Compound & Symmetry & Case & Functional & Remark & Result \\
\hline
alpha-cristobalite SiO$_{2}$ (101) surface carrying 4.9 × 10¹⁴ single silanols/cm² & - & band of the antisymmetric Mo-Cl stretch of Cl bonded to Mo (the lower in wavenumber of 2 such; one mode per cell) at the reacting site after the step O-MoCl4* + SiH4 → O-MoHCl3* + SiH3Cl (earlier: MoCl5 binds at O-H and loses Cl as HCl), in-plane cell area of 1.6 nm² & PBEsol & such values missed their lab check in r2SCAN+rVV10; the product may have lower forms; less sure, as it couples to atoms that were held & harmonic wavenumber 334 cm⁻¹ \\
ferroelectric orthorhombic hafnium oxide & - & scandium-for-hafnium substitution complexed with a carbon-for-oxygen substitution, charge +3, at a 3-fold site of O, C1 symmetry, local vibrational mode: the highest of 3 & RPBE at r2SCAN's lattice & its lab check passed, but had no case like this & harmonic wavenumber 1264 cm⁻¹ \\
hexagonal La2O3 & P-3m1 & N on O's site next to N on O's site, charge +4, at a 4-fold site of O, Ci but nearly C2h symmetry, local vibrational mode: the only one, mainly a stretch of N-N & HSE06 at r2SCAN's lattice & its lab check passed, but had no case like this & harmonic wavenumber 2409 cm⁻¹ \\
rock-salt magnesium oxide & - & hydrogen in an interstitial position complexed with a gallium-for-magnesium substitution, charge -2, C3v symmetry, local vibrational mode: the highest of 2 & PBEsol at r2SCAN's lattice & - & harmonic mode frequency ω (78-site supercell, Brillouin zone sampled at one point) 1659 cm⁻¹ \\
2H-tungsten diselenide & No. 194 & chlorine-for-selenium substitution complexed with a chlorine-for-selenium substitution, 2H polytype, at the measured lattice, charge -1, C2v but nearly D3h symmetry, local vibrational mode: the only one, in a phonon gap & RPBE & its lab check passed, but had no case like this & harmonic wavenumber 151 cm⁻¹ \\
zincblende ZnS(110) surface with one H$_{2}$S adsorbed per surface Zn atom and 1/3 of the molecules dissociated to SH + H & - & band of the free S-H stretch of hydrogen-bonded SH2 bonded to Zn (one mode per cell) at the reacting site before the step S-H* + HfCl4 → S-HfCl3* + HCl, in-plane cell area of 1.2 nm² & rev-vdW-DF2 & - & harmonic wavenumber 2539 cm⁻¹ \\
NH$_{2}$/NH-terminated β-Si$_{3}$N$_{4}$(0001) (6.0 NH$_{2}$ nm⁻², 6.0 NH nm⁻²) & - & band of the rock of CH3 bonded to N (the higher in wavenumber of 2 such; 3 modes per cell) at the reacting site after the step N-H* + Hf(NMe2)4 → N-Hf(NMe2)3* + HNMe2, in-plane cell area of 1.5 nm² & PBEsol & such values missed their lab check in r2SCAN+rVV10; the product may have lower forms & intensity-weighted average harmonic wavenumber 1211 cm⁻¹ \\
bare Si(100), with buckled dimers (p(2×2)) & - & band of the antisymmetric C-H stretch of CH3 bonded to N (mixed with the C-H stretch of CH3 bonded to N; the lower in wavenumber of 2 such; 2 modes per cell) at the reacting site after the step HfCp(NMe2)3 → Hf(C5H5)(NMe2)2* + NMe2*, 1.2 nm² cell & PBEsol & the product may have lower forms & intensity-weighted average harmonic wavenumber 2916 cm⁻¹ \\